Task: estimate the LDA result for BaYMn4P4 (space group P4/mmm) (remark: doubtful; without LO-TO splitting).
Answer: highest-frequency Γ mode without LO–TO splitting 440 cm^-1

Task: estimate the GGA-PBEsol result for AlNaSiTe$_{4}$ (space group I-4, No. 82) (remark: without LO-TO splitting).
Answer: highest-frequency Γ mode without LO–TO splitting 368 cm^-1

Task: estimate the r²SCAN result for KLuTe$_{2}$ (space group R-3m, No. 166) (remark: without LO-TO splitting).
Answer: highest-frequency Γ mode without LO–TO splitting 148 cm^-1

Task: estimate the PET-OMat-S (machine-learned potential) result for Ag$_{4}$Mg$_{2}$Sr (space group I4/mmm, No. 139) (remark: without LO-TO splitting).
Answer: highest-frequency Γ mode without LO–TO splitting 328 cm^-1

Q: What does MACE-MPA-0 (machine-learned potential) give for AlAuZr$_{2}$ (space group I4/mmm, No. 139) (remark: without LO-TO splitting)?
A: The highest-frequency Γ mode without LO–TO splitting is 249 cm^-1.

Q: What does PET-OMAD-S (machine-learned potential) give for Cd4Sn3S7 (space group Imm2) (remark: without LO-TO splitting)?
A: The highest-frequency Γ mode without LO–TO splitting is 243 cm^-1.

Q: What does SevenNet-0 (machine-learned potential) give for Br$_{5}$Cs$_{2}$NaNbO (space group I4mm, No. 107) (remark: without LO-TO splitting)?
A: The highest-frequency Γ mode without LO–TO splitting is 921 cm^-1.

Task: estimate the r2SCAN+D3(BJ) result for C5H5N3O (space group P-1) (at 8 GPa) (remark: without LO-TO splitting).
Answer: highest-frequency Γ mode without LO–TO splitting 3565 cm^-1